First-principles data

zinc-blende gallium monoarsenide (#216), interstitial silicon atom, at the lowest point of the migration energy curve by hybrid DFT (HSE06) (remark: a rival form or path lies close; the same calculation in r2SCAN missed its lab check) -> Ω_rel at q = 0 26.5 Å³
rhombohedral LaAlO3 (R-3c), N on O's site next to Si on Al's site, in its lowest form at each charge by DD-r2SCAN (remark: rough, as the host's stress is far from linear; not checked against measurements) -> Ω_rel at q = 0 -2.8 Å³, biaxial strain coefficient of the formation energy, (001) plane, tensile strain positive, charge state q = 0 72 meV/%, lowest slope of formation energy vs. tensile strain among defect orientations, uniaxial stress along [100], charge 0 -2 meV/%, highest slope of formation energy vs. tensile strain among defect orientations, uniaxial stress along [100], charge 0 53 meV/%
AlSc (#221), bound Ar–vacancy pair, with the vacancy on the Al site,, argon with 8 Sc and 1 Al in its coordination shell by DFT (r2SCAN) (remark: rough, from a coarse k-mesh) -> relaxation volume ΔV_rel 15.8 Å³
alpha-quartz silicon(IV) oxide, defect pair of silicon-site aluminum and silicon-site zirconium, most stable configuration of each charge state by DD-r2SCAN (remark: the pair may not be bound; not checked against measurements) -> relaxation volume in charge state -1 with the Fermi level at the valence band maximum 30.9 Å³, Ω_rel for q = -1 with EF at the conduction-band minimum 10.2 Å³, gradient of formation energy against tensile biaxial strain, (001) plane, charge -1, p-type limit (EF at VBM) -137 meV/%, rate of change of the formation energy with uniaxial-stress tensile strain along [100], q = -1, Fermi energy at the valence band edge, lowest value over orientations -92 meV/%, upper limit over orientations of the formation energy vs. tensile strain slope, uniaxial stress along [100], charge -1, Fermi energy at the valence band edge -8 meV/%
4H-carborundum, defect pair of silicon-site aluminum and a silicon-on-carbon antisite, most stable configuration of each charge state by DFT (r2SCAN) (remark: the pair may not be bound; not checked against measurements) -> relaxation volume in charge state -1 with the Fermi level at the valence band maximum 18.8 Å³, Ω_rel for q = -1 with EF at the conduction-band minimum 18.4 Å³, gradient of formation energy against tensile biaxial strain, (001) plane, charge -1, p-type limit (EF at VBM) -485 meV/%, slope of defect formation energy vs. tensile strain, uniaxial stress along [100], charge -1, Fermi level at the valence band edge -194 meV/%
tungsten mononitride (#221), interstitial bromine atom, most stable site, Br takes a site of N and pushes that atom out, Br next to 3 W and 7 N, host N/W displaced off the lattice sites by DFT (r2SCAN) (remark: rough, from a coarse k-mesh) -> relaxation volume ΔV_rel 18.0 Å³
AlIr (#221), bound I–vacancy pair, with the vacancy on the Ir site,, iodine with 8 Al and 6 Ir in its coordination shell by DFT (r2SCAN) (remark: the real crystal is probably full of vacancies, unlike this ideal one; rough, from a coarse k-mesh) -> relaxation volume ΔV_rel 15.9 Å³
β-Ga2O3 (C2/m), Li on Ga's site next to Zr on Ga's site, in its lowest form at each charge by DD-r2SCAN (remark: not checked against measurements) -> relaxation volume in charge state +1 with the Fermi level at the valence band maximum 10.8 Å³, Ω_rel for q = +1 with EF at the conduction-band minimum 18.0 Å³
cobalt metal (#225), interstitial argon atom, ferromagnetic state, most favorable site, Ar–Co coordination number 4 by RPBE (remark: rough, from a coarse k-mesh) -> relaxation volume ΔV_rel 26.2 Å³
monoclinic hafnium(IV) oxide (#14), defect pair of oxygen-site sulfur and an interstitial hydrogen atom, most stable configuration of each charge state by DFT (r2SCAN) (remark: not checked against measurements) -> relaxation volume in charge state -1 with the Fermi level at the valence band maximum 7.1 Å³, Ω_rel for q = -1 with EF at the conduction-band minimum 6.2 Å³, gradient of formation energy against tensile biaxial strain, (001) plane, charge -1, p-type limit (EF at VBM) -300 meV/%, slope of defect formation energy vs. tensile strain, uniaxial stress along [100], charge -1, Fermi level at the valence band edge -97 meV/%
rock-salt magnesium monoxide, defect pair of magnesium-site boron and magnesium-site sodium, most stable configuration of each charge state by DFT (r2SCAN) (remark: not checked against measurements) -> relaxation volume in charge state +1 with the Fermi level at the valence band maximum 8.0 Å³, Ω_rel for q = +1 with EF at the conduction-band minimum 17.8 Å³
hexagonal lanthanum sesquioxide (#164), defect pair of lanthanum-site hafnium and lanthanum-site zirconium, most stable configuration of each charge state by hybrid DFT (HSE06) (remark: not checked against measurements) -> relaxation volume in charge state +2 with the Fermi level at the valence band maximum -8.2 Å³, Ω_rel for q = +2 with EF at the conduction-band minimum -6.6 Å³, gradient of formation energy against tensile biaxial strain, (001) plane, charge +2, p-type limit (EF at VBM) 265 meV/%, rate of change of the formation energy with uniaxial-stress tensile strain along [100], q = +2, Fermi energy at the valence band edge, lowest value over orientations -10 meV/%, upper limit over orientations of the formation energy vs. tensile strain slope, uniaxial stress along [100], charge +2, Fermi energy at the valence band edge 72 meV/%
wurtzite GaN (P63mc), Ca on Ga's site next to Mn on Ga's site, in its lowest form at each charge by hybrid DFT (HSE06) (remark: not checked against measurements) -> relaxation volume in charge state +1 with the Fermi level at the valence band maximum 9.2 Å³, Ω_rel for q = +1 with EF at the conduction-band minimum 15.3 Å³, gradient of formation energy against tensile biaxial strain, (001) plane, charge +1, p-type limit (EF at VBM) -228 meV/%, rate of change of the formation energy with uniaxial-stress tensile strain along [100], q = +1, Fermi energy at the valence band edge, lowest value over orientations -83 meV/%, upper limit over orientations of the formation energy vs. tensile strain slope, uniaxial stress along [100], charge +1, Fermi energy at the valence band edge -66 meV/%
wurtzite beryllium monoxide, defect pair of beryllium-site boron and a beryllium vacancy, most stable configuration of each charge state by hybrid DFT (HSE06) (remark: not checked against measurements) -> relaxation volume in charge state +1 with the Fermi level at the valence band maximum -0.1 Å³, Ω_rel for q = +1 with EF at the conduction-band minimum 7.9 Å³, gradient of formation energy against tensile biaxial strain, (001) plane, charge +1, p-type limit (EF at VBM) 50 meV/%, rate of change of the formation energy with uniaxial-stress tensile strain along [100], q = +1, Fermi energy at the valence band edge, lowest value over orientations -8 meV/%, upper limit over orientations of the formation energy vs. tensile strain slope, uniaxial stress along [100], charge +1, Fermi energy at the valence band edge 44 meV/%
cubic yttrium sesquioxide, defect pair of yttrium-site silicon and the oxygen self-interstitial, most stable configuration of each charge state by hybrid DFT (HSE06) (remark: not checked against measurements) -> relaxation volume in charge state -1 with the Fermi level at the valence band maximum 4.2 Å³, Ω_rel for q = -1 with EF at the conduction-band minimum -0.4 Å³, lowest (most negative or least positive) strain derivative of the formation energy among defect orientations, (001) biaxial tension, charge state -1, Fermi level at the valence band maximum -68 meV/%, biaxial strain coefficient of the defect formation energy ((001) plane, tensile positive), highest value over all orientations, charge state -1, Fermi energy at the valence-band edge -18 meV/%, rate of change of the formation energy with uniaxial-stress tensile strain along [110], q = -1, Fermi energy at the valence band edge, lowest value over orientations -101 meV/%, upper limit over orientations of the formation energy vs. tensile strain slope, uniaxial stress along [110], charge -1, Fermi energy at the valence band edge 77 meV/%
alpha-germanium, substitutional beryllium dopant, most stable configuration of each charge state by hybrid DFT (HSE06) -> relaxation volume in charge state -2 with the Fermi level at the valence band maximum -9.8 Å³, Ω_rel for q = -2 with EF at the conduction-band minimum -26.1 Å³, gradient of formation energy against tensile biaxial strain, (001) plane, charge -2, p-type limit (EF at VBM) 58 meV/%, slope of defect formation energy vs. tensile strain, uniaxial stress along [110], charge -2, Fermi level at the valence band edge 28 meV/%
wurtzite zinc monoxide (#186), zinc-site chromium, most stable configuration of each charge state by DFT (r2SCAN) (remark: not checked against measurements) -> relaxation volume in charge state +2 with the Fermi level at the valence band maximum 6.1 Å³, Ω_rel for q = +2 with EF at the conduction-band minimum 9.4 Å³, gradient of formation energy against tensile biaxial strain, (001) plane, charge +2, p-type limit (EF at VBM) -87 meV/%, slope of defect formation energy vs. tensile strain, uniaxial stress along [100], charge +2, Fermi level at the valence band edge -23 meV/%
cubic boron monoarsenide (#216), boron-site germanium, most stable configuration of each charge state by hybrid DFT (HSE06) (remark: not checked against measurements) -> relaxation volume in charge state +1 with the Fermi level at the valence band maximum 16.2 Å³, Ω_rel for q = +1 with EF at the conduction-band minimum 15.2 Å³, gradient of formation energy against tensile biaxial strain, (001) plane, charge +1, p-type limit (EF at VBM) -224 meV/%, slope of defect formation energy vs. tensile strain, uniaxial stress along [110], charge +1, Fermi level at the valence band edge -110 meV/%
Zr (P63/mmc), F migration by the interstitial mechanism, at the highest saddle for diffusion in three dimensions, F next to 4 Zr by DFT (r2SCAN) (remark: rough, from a coarse k-mesh) -> relaxation volume ΔV_rel 11.5 Å³
IrO2 (P42/mnm), Cl trapped at a vacancy of O, Cl next to 3 Ir and 5 O by DFT (r2SCAN) (remark: rough, from a coarse k-mesh) -> relaxation volume ΔV_rel 9.8 Å³
hafnium(IV) carbide (#225), interstitial chlorine atom, energetically most favorable site, Cl dislodges C and takes its place, 6 Hf and 2 C around Cl, host C moved off regular sites by DFT (r2SCAN) (remark: rough, from a coarse k-mesh) -> relaxation volume ΔV_rel 21.9 Å³
monoclinic ZrO2 (P21/c), Al on Zr's site next to C on O's site, in its lowest form at each charge by hybrid DFT (HSE06) (remark: not checked against measurements) -> relaxation volume in charge state +2 with the Fermi level at the valence band maximum 1.4 Å³, Ω_rel for q = +2 with EF at the conduction-band minimum 0.3 Å³
tantalum(III) nitride (#189), interstitial carbon atom, another low site, C takes a site of N and pushes that atom out, C next to 5 Ta, host N displaced off the lattice sites, 0.02 Å from the nearest ideal N site, displaced host atom 3.9 Å away by DFT (r2SCAN) (remark: rough, from a coarse k-mesh) -> relaxation volume ΔV_rel 7.6 Å³
diamond cubic Si (Fd-3m), Bi on Si's site next to Zn on Si's site, in its lowest form at each charge by DFT (r2SCAN) -> Ω_rel at q = 0 16.4 Å³, minimum dE_f/dε over defect orientations for biaxial tensile strain in the (001) plane, charge state 0 -146 meV/%, maximum dE_f/dε over defect orientations for biaxial tensile strain in the (001) plane, charge state 0 -116 meV/%, lowest slope of formation energy vs. tensile strain among defect orientations, uniaxial stress along [110], charge 0 -92 meV/%, highest slope of formation energy vs. tensile strain among defect orientations, uniaxial stress along [110], charge 0 -36 meV/%